Simulation summary

[r²SCAN] NaAgIn2Se4 (space group R-3m): mass per unit volume = 6.03 g cm⁻³, energy above the lowest-energy combination of other phases = 32 meV per atom, cohesive energy E_c = 3.10 eV atom⁻¹
[r²SCAN] Sr4Be2ZrSi3O14 (space group Cm): mass per unit volume = 4.02 g cm⁻³, cohesive energy E_c = 6.30 eV atom⁻¹
[r2SCAN+rVV10] HgAlSbTe (space group R3m): mass per unit volume = 6.26 g cm⁻³, cohesive energy E_c = 2.66 eV atom⁻¹
[r²SCAN] MgSi(BO3)2 (space group R-3): mass per unit volume = 3.45 g cm⁻³, energy above the lowest-energy combination of other phases = 61 meV per atom, cohesive energy E_c = 6.36 eV atom⁻¹
[r2SCAN+rVV10] ClO3F (space group R3m): mass per unit volume = 2.16 g cm⁻³, energy above the lowest-energy combination of other phases = 80 meV per atom, cohesive energy E_c = 2.34 eV atom⁻¹ [measured: ClO3F (tetragonal): density 2.18 g/cm³ (at liquid air temperature, X-ray diffraction)]
[r²SCAN] NaLi2C12 (space group P6/mmm): mass per unit volume = 2.29 g cm⁻³, energy above the lowest-energy combination of other phases = 57 meV per atom, cohesive energy E_c = 6.34 eV atom⁻¹, N(E_F) = 0.16 per eV per atom
[r²SCAN] NdTh2As4 (space group I-42d): mass per unit volume = 8.55 g cm⁻³, energy above the lowest-energy combination of other phases = 67 meV per atom, N(E_F) = 0.42 per eV per atom
[r²SCAN] KTh2Si6N11 (space group P4bm): mass per unit volume = 5.50 g cm⁻³, energy above the lowest-energy combination of other phases = 11 meV per atom, cohesive energy E_c = 6.03 eV atom⁻¹
[r²SCAN] LiAlSiS4 (space group I-4): mass per unit volume = 2.12 g cm⁻³, energy above the lowest-energy combination of other phases = 5 meV per atom, cohesive energy E_c = 4.26 eV atom⁻¹
[revTPSS] Zr2Fe3Al (space group R-3m): mass per unit volume = 7.18 g cm⁻³, N(E_F) = 0.68 per eV per atom
[r2SCAN+U] Mg4NiO5 (space group I4/mmm): mass per unit volume = 4.23 g cm⁻³, energy above the lowest-energy combination of other phases = 5 meV per atom
[PBEsol] HoScZn (space group Pnma): mass per unit volume = 6.89 g cm⁻³, N(E_F) = 0.56 per eV per atom
[r²SCAN] Hf2TiNbN4 (space group I-4m2): mass per unit volume = 10.51 g cm⁻³, cohesive energy E_c = 7.07 eV atom⁻¹, N(E_F) = 0.415 per eV per atom
[r2SCAN+rVV10] Ba2BiCdO6 (space group R-3): mass per unit volume = 7.54 g cm⁻³, energy above the lowest-energy combination of other phases = 60 meV per atom, cohesive energy E_c = 4.46 eV atom⁻¹, N(E_F) = 0.36 per eV per atom
[r2SCAN+rVV10] ZrNiAl2 (space group Cmcm): mass per unit volume = 5.45 g cm⁻³, energy above the lowest-energy combination of other phases = 7 meV per atom, cohesive energy E_c = 5.26 eV atom⁻¹, N(E_F) = 0.36 per eV per atom
[r²SCAN] Hf3Sb2O9 (space group C2): mass per unit volume = 8.97 g cm⁻³, energy above the lowest-energy combination of other phases = 144 meV per atom, cohesive energy E_c = 6.35 eV atom⁻¹
[r²SCAN] NiZn2 (space group Cmmm): mass per unit volume = 8.55 g cm⁻³, energy above the lowest-energy combination of other phases = 37 meV per atom, cohesive energy E_c = 2.72 eV atom⁻¹, N(E_F) = 0.40 per eV per atom
[r²SCAN] Tb11CdAuGe11O42 (space group P-3m1): mass per unit volume = 7.85 g cm⁻³, energy above the lowest-energy combination of other phases = 6 meV per atom
[r²SCAN] Re8OsIr (space group Amm2): mass per unit volume = 21.38 g cm⁻³, energy above the lowest-energy combination of other phases = 27 meV per atom, cohesive energy E_c = 7.65 eV atom⁻¹, N(E_F) = 0.73 per eV per atom
[r²SCAN] Sr3Co4Ge4 (space group I-43m): mass per unit volume = 6.22 g cm⁻³, cohesive energy E_c = 3.96 eV atom⁻¹, N(E_F) = 0.269 per eV per atom
[r2SCAN+U] MnTiSiO5 (space group C2/c): mass per unit volume = 3.98 g cm⁻³, energy above the lowest-energy combination of other phases = 36 meV per atom
[r²SCAN] Nb5MoGa2 (space group P-4m2): mass per unit volume = 8.65 g cm⁻³, energy above the lowest-energy combination of other phases = 88 meV per atom, cohesive energy E_c = 5.66 eV atom⁻¹, N(E_F) = 1.30 per eV per atom
[r²SCAN] ScSbSe2S (space group Pnma): mass per unit volume = 4.52 g cm⁻³, energy above the lowest-energy combination of other phases = 58 meV per atom, cohesive energy E_c = 4.06 eV atom⁻¹